DFT results

Zr2NiAuIn (space group Cmmm) was studied in DFT (PBEsol), where its atomic volume equals 18.4 Å^3/atom. Within DFT (PBEsol), YAlO₃ (yttrium orthoaluminate) (space group R3̄) is found to have a lattice parameter along the a axis of 5.206 angstrom, a lattice parameter c of 14.30 angstrom, a volumetric mass density of 4.863 g/cm³, a mean NN distance of 1.967 angstrom, a distance from oxygen to the closest atom in its first coordination shell of 1.916 angstrom and a longest O–X distance (X = first-shell neighbor) of 2.167 angstrom. In the lab, YAlO3 (orthorhombic perovskite, Pnma) shows a density of 5.35 g/cm³. Zr2FeBiTe2 (space group P-4m2) (+3% biaxial strain in the (001) plane) was studied in MACE-MPA-0 (machine-learned potential), where its strain energy Es equals 14.93 meV per atom and its mean biaxial stress (tension positive) equals 3.251 GPa. CaMg₂AsBi (space group P3m1) was studied in DFT (PBEsol), where its formation energy per atom equals -0.72 eV per atom. Mg2Nb (space group Fddd) was studied in DFT (PBEsol), where its lattice parameter along the a axis equals 5.350 angstrom, its unit-cell edge length b equals 8.766 angstrom, its lattice parameter c equals 21.72 angstrom, its volumetric mass density equals 3.691 g/cm³ and its mean NN distance equals 2.775 angstrom. OsSbSe (space group P2₁/c) (biaxial ε∥ = +1.6%, (001) plane) was studied in HSE06 hybrid DFT, where its theoretical E_gap equals 1.77 eV. Within DFT (PBE), Nb4FeSi (space group P4/mcc) is found to have a theoretical E_gap of 0.00 eV. BaSrTi₂O₆ (BST50) (space group Amm2) was studied in DFT (PBE), where its atomic volume equals 12.8 Å^3/atom. Within r2SCAN meta-GGA, CoRhFe₂ (space group P4/mmm) (strained +3.38% in shear between [100] and [001]) is found to have a density of electronic states g(E) within roughly 0.2 eV on either side of the Fermi level of 0.472 states/eV per atom, an average vF of 4.206 10⁵ m/s, a spin polarization near the Fermi level of -48.31 % and a maximum spin magnetic moment on a single atom of 3.333 Bohr magnetons. CuBa₂Se₃ (space group P6̄) was studied in MS2, where its DOS(EF) equals 1.489 states/eV per atom. MoWS₂Se₂ (space group P6̄m2) was studied in PBE+D3(BJ) (remark: doubtful), where its one-third of the trace of the high-frequency dielectric tensor equals 13.06 and its long-wavelength refractive index n∞ averaged over polarisation directions equals 3.614. TaZrSiGe (space group Pmm2) (under 16 GPa pressure) was studied in MS2, where its atomic volume equals 15.6 Å^3/atom.